Computed values

crystal & system & theory & remark & result \\
\hline
pristine (0001) face of the α polymorph of Al₂O₃ & ordered monolayer of the thiol C11H22S (R-SH → RS* + H*, R = undec-10-enyl, H* on a surface anion), grafting density 5.11 molecules/nm², 1 per simulation cell & r2SCAN+rVV10 on rev-vdW-DF2 geometries & not checked against measurements & reaction energy per molecule (from the uncoated surface and the gas, negative if favourable) -2.28 eV \\
pristine m-HfO₂(001) & ordered monolayer of the alcohol C8H18O (R-OH → RO* + H*, R = octyl, H* on a surface anion), grafting density 3.79 molecules/nm², 1 per simulation cell & rev-vdW-DF2 & not checked against measurements & reaction energy per molecule (from the uncoated surface and the gas, negative if favourable) -2.69 eV; reaction energy per area (from the uncoated surface and the gas, negative if favourable) -10.2 eV/nm² \\
clean Co(0001) & ordered monolayer of the amine C4H11N (R-NH2 → RNH2*, R = butyl), grafting density 4.76 molecules/nm², 1 per simulation cell & r2SCAN+rVV10 on rev-vdW-DF2 geometries & not checked against measurements & reaction energy per molecule (from the uncoated surface and the gas, negative if favourable) -1.05 eV; work function of the uncoated surface 5.11 eV \\
bare Mo(110) & ordered monolayer of the thiol C11H24OS (R-SH → RS* + ½ H2, R = 11-hydroxyundecyl), 4.77 molecules per nm², 1 per cell & rev-vdW-DF2 & not checked against measurements & reaction energy per molecule (from the uncoated surface and the gas, negative if favourable) -3.37 eV; reaction energy per area (from the uncoated surface and the gas, negative if favourable) -16.1 eV/nm²; work function of the uncoated surface 4.83 eV \\